Q: What does r²SCAN+rVV10 give for Hg₃Se₂Br₂ [P-4m2, #115]?
A: The electron effective mass is 0.08 m₀.